DFT results

r2SCAN ΔSCF on HSE06 geometries predicts that an O atom (bonded to 1 S at 1.50 Å and 1 Zn at 2.04 Å with an angle of 128°; bonded to the added S; 1.5 Å into the amorphous InGa3Zn2O8 from the interface) at an O vacancy with added S (charge +6; 0.3 Å into the amorphous InGa3Zn2O8 from the interface) in a stack of bilayer of a-Al2O3 on top of a-InGa3Zn2O8 (remark: atoms' shifts narrowly missed their lab check; one small model of the interface; includes a wider rearrangement of the stack; an unsure alignment; atoms move off their sites; the passivant doesn't stay bonded at the defect) has a ΔEB(O 1s) referenced to the average line position inside the a-InGa3Zn2O8 layer without the defect of 2.04 eV.
PBEsol ΔSCF on HSE06 geometries predicts that an O atom (bonded to 2 Hf at 1.95 to 2.06 Å with an angle of 107°; 2.0 Å from the defect's centre; 3.1 Å into the amorphous HfO2 from the SiO2/HfO2 interface nearest the channel's upper face) at an O vacancy (charge +2; 4.5 Å into the amorphous HfO2 from the SiO2/HfO2 interface nearest the channel's upper face) in a stack of HfO2/SiO2 on Si(001) (remark: atoms' shifts narrowly missed their lab check; one small model of the interface; includes a wider rearrangement of the stack; a final state kept from drawing electrons into an empty level; without the defect, a final state kept from drawing electrons into an empty level) has an O 1s core-level shift relative to the same atom in the defect-free structure of -0.74 eV, an O 1s chemical shift due to initial-state effects, relative to the same atom in the defect-free system of -0.54 eV and an O 1s chemical shift due to final-state effects, relative to the same atom in the defect-free system of -0.20 eV.
HSE06 ΔSCF predicts that an O atom (bonded to 1 C at 1.18 Å; bonded to the added C; 2.0 Å into the amorphous SiO2 from the interface) at interstitial C (charge -1; spin moment 1 μB; 1.1 Å into the amorphous SiO2 from the interface) in a stack of SiO2/4H-SiC(1-100) (remark: atoms' shifts narrowly missed their lab check; one small model of the interface; the mean of any spin-split line; includes a wider rearrangement of the stack; atoms move off their sites) has an O 1s core-level shift relative to the same atom in the defect-free structure of -0.03 eV.
r2SCAN ΔSCF gives the O atom (of those within 4 Å) whose 1s level changes most at an O vacancy holding two H (charge 0) in amorphous Ga-Zn oxide (Ga:Zn = 2:1) (remark: not checked against measurements; a learned potential made the glass) an average O 1s binding energy shift of 8 sites with respect to the O average in the defect-free film of 0.08 eV, a XPS binding-energy shift of O 1s from the oxygen average in the defect-free film (lowest value among 8 sites) of -0.41 eV, an O 1s BE shift vs. the defect-free film's O mean (highest of 8 sites) of 0.48 eV and a dispersion (1 s.d.) of oxygen 1s core-level shifts among 8 sites of 0.32 eV.
HSE06 ΔSCF on r2SCAN geometries gives an O atom (neighbours Ga at 1.82 Å (which has 4 O), Ga at 1.98 Å (5 O), In at 2.22 Å (5 O)) in amorphous In-Ga-Zn oxide (In:Ga:Zn = 1:4:1) (defect-free, quenched sample 7) (remark: not checked against measurements; a learned potential made the glass) an O 1s core-level binding energy shift relative to the O average in the defect-free film of -0.28 eV.
LAK ΔSCF on r2SCAN geometries gives an O atom (neighbours Zn at 1.91 Å (which has 4 O), Zn at 1.92 Å (4 O), In at 2.09 Å (5 O), Zn at 2.11 Å (5 O); 3.36 Å from the defect) at an O vacancy holding one H (charge -1; as H on metal; the missing O was bonded to 3 In; nearest metals In at 1.9 Å, In at 2.0 Å, In at 2.7 Å, Zn at 3.0 Å and Zn at 3.1 Å) in amorphous InZnO_x (In/Zn = 2/1) (remark: not checked against measurements; a learned potential made the glass; it may ionize in a larger cell; metals trap two of the electrons, and in HSE06 such forms are almost never as stable as charge +1; without the cell's charged background, about 0.2 eV higher per unit of positive charge) an O 1s core-level binding energy shift relative to the O average in the defect-free film of -0.11 eV.
LAK ΔSCF on r2SCAN geometries predicts that an O atom (neighbours Ga at 1.92 Å (which has 5 O), In at 2.10 Å (5 O), In at 2.15 Å (6 O); 2.5 Å from the defect) at an O vacancy holding one H (charge -1; as H on metal; the missing O was bonded to 2 In and 1 Ga; nearest metals In at 2.0 Å, Ga at 2.2 Å, In at 2.3 Å, In at 3.4 Å and Ga at 3.6 Å) in non-crystalline In–Ga–Zn oxide with [In]:[Ga]:[Zn] = 3:1:1 (remark: not checked against measurements; a learned potential made the glass; metals trap two of the electrons, and in HSE06 such forms are almost never as stable as charge +1; without the cell's charged background, about 0.2 eV higher per unit of positive charge) has an O 1s core-level binding energy shift relative to the O average in the defect-free film of 0.38 eV.
HSE06 ΔSCF on r2SCAN geometries gives an O atom (neighbours Ga at 1.88 Å (which has 5 O), Zn at 1.97 Å (4 O), Zn at 1.98 Å (3 O), Zn at 1.98 Å (3 O); 2.61 Å from the defect) at an O vacancy (charge 0; the missing O was bonded to 1 Ga and 2 Zn; nearest metals Ga at 1.5 Å, Zn at 1.5 Å, Zn at 2.1 Å, Ga at 3.2 Å and Zn at 3.4 Å) in amorphous GaZnO_x (Ga/Zn = 1/2) (remark: not checked against measurements; a learned potential made the glass) an O 1s core-level binding energy shift relative to the O average in the defect-free film of -0.05 eV.